DFT results

When Au₃Cr (I4/mmm) is calculated with PBEsol, the formation energy is 0.08 eV per atom.
When Sc₄Sb₂BiP (P3̄m1) is calculated with LDA (remark: doubtful: it includes the strain energy of another functional's geometry), the formation energy is -1.04 eV per atom.
When Zn₂Ti₆C (Fm3̄m) is calculated with PBEsol, the formation energy is -0.30 eV per atom.
When Ti₃Nb₂ZrGe₂Si (Amm2) is calculated with PBEsol, the formation energy is -0.73 eV per atom.
We ran HSE06 on Al₄Ir₅W (P4/mmm) and found that its formation energy is -0.98 eV per atom.
We ran LDA on Y4HfRh5 (P4/mmm) (remark: doubtful: it includes the strain energy of another functional's geometry) and found that its formation energy is -0.84 eV per atom.
When FeMn₅Ni₆ (C2/m) is calculated with MACE-MPA-0 (machine-learned potential), the formation energy is 0.00 eV per atom.
When Ta₂Mn₂CSi₂ (I4/mmm) is calculated with PBEsol, the formation energy is -0.46 eV per atom.
We ran PET-MAD-S 1.6 (machine-learned potential) on In₃Rh₂Ru (I4/mmm) (I4/mmm ordering, 67% unlike pairs) and found that its formation energy is -0.37 eV per atom.
We ran r2SCAN on Al₂In₄Y₃ (C2/m) and found that its formation energy is -0.55 eV per atom.
We ran RPA@r2SCAN on Fe₃N₂ (R3̄c) (remark: doubtful: it includes the strain energy of another functional's geometry) and found that its formation energy is 0.22 eV per atom.
When Mn2CoN (P-6m2) is calculated with r2SCAN+rVV10 (remark: doubtful: it includes the strain energy of another functional's geometry), the formation energy is -0.09 eV per atom.
When AlNiSc₂O₆ (R3) is calculated with optB88-vdW (remark: doubtful: it includes the strain energy of another functional's geometry), the formation energy is -3.00 eV per atom.
When Lu₂SiSe (R3̄m) is calculated with AM05, the formation energy is -1.20 eV per atom.
When InAs₂Al₂P₅ (C222₁) is calculated with PBEsol, the formation energy is -0.10 eV per atom.
When Pb3S2Te (Immm) is calculated with HSE06 (remark: doubtful: it includes the strain energy of another functional's geometry), the formation energy is -0.48 eV per atom.
We ran LDA on HfPb₂S₄ (Pbam) (remark: doubtful: it includes the strain energy of another functional's geometry) and found that its formation energy is -1.04 eV per atom.
When Ba5Sb2OSe (P4/mmm) is calculated with MS1, the formation energy is -1.72 eV per atom.
When GaNbTiC (P6̄m2) is calculated with TM, the formation energy is -0.79 eV per atom.
We ran PBEsol on Fe₃MnN₄ (Pc) and found that its formation energy is -0.36 eV per atom.
We ran PET-OMat-S (machine-learned potential) on Sn₄Pt₃Ni₅Zr₄ (P4̄3m) and found that its formation energy is -0.59 eV per atom.
When AlPd₄ (I4/m) is calculated with LAK (remark: doubtful: it includes the strain energy of another functional's geometry), the formation energy is -0.40 eV per atom.
We ran PBEsol on Au2GaAsSe4 (I-4) and found that its formation energy is -0.04 eV per atom.
We ran revTPSS on Cd4S2SeTe (P-4m2) and found that its formation energy is -0.49 eV per atom.
We ran HSE06 on Zn₃Ru₂Y (P6/mmm) and found that its formation energy is -0.22 eV per atom.
When Sn₃Ge₇C₂ (Cm) is calculated with PBEsol, the formation energy is 0.43 eV per atom.
We ran PET-OMat-S (machine-learned potential) on SnAg₂MgTe₃Se (Amm2) (Cm ordering, 42% unlike pairs) and found that its formation energy is -0.36 eV per atom.
When Ba7Y3O2 (Cmmm) is calculated with MACE-MPA-0 (machine-learned potential), the formation energy is -0.64 eV per atom.
When Ti₄O₅ (I4/m) is calculated with PBEsol, the formation energy is -2.88 eV per atom.
When BiRhBaO₆ (P3̄1c) is calculated with BEEF-vdW (remark: doubtful: it includes the strain energy of another functional's geometry), the formation energy is -1.32 eV per atom.
When PbHg4S3Se2 (I4mm) is calculated with r2SCAN, the formation energy is -0.16 eV per atom.
We ran revTPSS on Sn₂Ge₃Te₅ (Immm) (remark: doubtful: it includes the strain energy of another functional's geometry) and found that its formation energy is -0.17 eV per atom.